{"formula": "rhombohedral Y2Rh3Ge", "sg": "R-3m, rhombohedral", "xc": "PBEsol", "calculated E_g [eV]": 0.00}
{"formula": "ScAgTe2", "sg": "P-4m2", "xc": "TPSSh", "calculated E_g [eV]": 1.90}